tetragonal In8Sr (I4/mmm) by GGA-PBEsol => bulk elastic modulus 40 GPa
monoclinic Al5NAs4 (Cm), point defect v_Al^× (site 5 of 5), 50-atom cell, from the pure elements by optB86b-vdW (remark: doubtful: it includes the strain energy of another functional's geometry) => defect formation energy 2.5 eV
orthorhombic MoYN3 (Ama2), (1 0 0)-oriented surface, 7.4 Å film by HSE => surface energy σ 1.2 J/m2
hexagonal SnZnYb (P63mc), (10-10)-oriented surface, 8.0 Å film by r2SCAN+SOC => WF 4.5 eV
orthorhombic AgMg2F5 (Cmcm), point defect v_F^× (site 1 of 3), 48-atom cell by GW (G0W0@r2SCAN) => calculated HOMO-LUMO gap 2.637 eV
Ba2SrMnS6 (Fm-3m) by r²SCAN => near-Fermi-level density of states (DOS, window half-width ≈ 0.4 eV) 0.706 states/eV per atom, spin polarisation of the electronic states near the Fermi level -10.64 %, maximum local spin moment 2.879 μ_B
trigonal Ti5Ge3 (P-31m), point defect In_Ge, 1 in 18 by BEEF-vdW => near-Fermi-level density of states (DOS, window half-width ≈ 0.4 eV) 0.804 states/eV per atom
orthorhombic Pb2MgSSe2 (Imm2), (0 1 0)-oriented surface, 5.9 Å film by r²SCAN => surface energy σ 0.1 J/m2
RuRhCoAl (P3m1), neutral Al-on-Rh antisite, 36-atom cell, from the pure elements by GGA-PBEsol => defect formation energy -0.3 eV
orthorhombic Nb11Hf (Cmmm), (0 1 0)-oriented surface, 13.9 Å film by HSE (remark: doubtful: it includes the strain energy of another functional's geometry) => surface energy σ 2.3 J/m2
rhombohedral Ni5Pd2Co (R3m) by EAM (force field) => bulk elastic modulus 156 GPa
monoclinic BiInS (C2/m), nanosheet, 2 layers by r2SCAN+D3(BJ)+SOC => cleavage energy Ecl 0.4 J/m2
rhombohedral Sb2Se2Te (R3m), point defect P_Se (6-fold site), 1 in 14 by rVV10 => substitution energy E_sub 1.3 eV
monoclinic Ga4S3Te3 (Cm), nanosheet, 1 layer by mBEEF (remark: doubtful) => WF 5.1 eV
Au2Sn (I4/mmm), (101) surface, 17.0 Å film by SOGGA => WF 4.2 eV
tetragonal ZnPt5Ta4 (P4/mmm), (1 0 1)-oriented surface, 8.3 Å film by GGA-PBEsol => near-Fermi-level density of states (DOS, window half-width ≈ 0.2 eV) 0.690 states/eV per atom